formula, space group, case, theory, remark, result
alpha-quartz SiO2, P3221, "F on O's site next to interstitial H, charge -1, spin 1/2, about C1 symmetry, nucleus: Si with 1 H at 1.63 Å, 3 O at 1.67 to 1.71 Å, 1 F at 1.68 Å and 1 Si at 2.58 Å, 2.58 Å from the atom with the most spin", PBEsol on HSE06 geometries, this charge is never the stable one, net spin within the atom's Voronoi cell 0.108 electrons
clean Al(100) surface after uptake of 18.9 Cl atoms/nm², -, "reaction 1/2 Cl2(g) → Cl(surface), 1.27 nm² cell", rev-vdW-DF2//r²SCAN+rVV10, "r2SCAN+rVV10 missed its lab check; a rebuilt layer, which a real surface needn't reach", "cumulative average reaction energy up to this coverage, starting from zero -2.11 eV; incremental reaction energy, averaged from 12.6 per nm² up to this coverage -1.88 eV"
amorphous indium gallium zinc oxide with an atomic ratio of In:Ga:Zn = 2:1:2, -, "Ga atom (neighbours O at 1.85, 1.89 and 1.94 Å; H at 1.54 Å; nearest metal Ga at 2.99 Å; 1.54 Å from the defect) at an O vacancy holding one H (charge +1; as H on metal; the missing O was bonded to 1 In and 2 Ga; nearest metals Ga at 2.1 Å, Ga at 2.4 Å, In at 2.7 Å, Zn at 3.2 Å and Zn at 3.2 Å)", r2SCAN, "not checked against measurements; a learned potential made the glass; without the cell's charged background, about 0.2 eV higher per unit of positive charge; with the core hole its sign may differ", "ΔEB(Ga 1s, initial state) with respect to the pristine-film Ga average 0.32 eV; initial-state ΔBE(Ga 1s) vs. the same atom without the defect 0.43 eV"
elementary step SiH2N(C(CH3)(NCH3))(CH3)* → SiH2* + Me-amd* on the (10-15) surface of ruthenium, -, "Me-amd: N,N'-dimethylacetamidinate", harmonic transition-state theory on RPBE//rev-vdW-DF2, further bonds break past the saddle, log10 of the rate constant of the forward reaction in s⁻¹ at 200 °C 13.0; log10 of the rate constant of the forward reaction in s⁻¹ at 300 °C 13.1; log10 of the rate constant of the forward reaction in s⁻¹ at 400 °C 13.1; log10 of the reverse reaction rate per site in s⁻¹ at unit coverages and 300 °C 6.4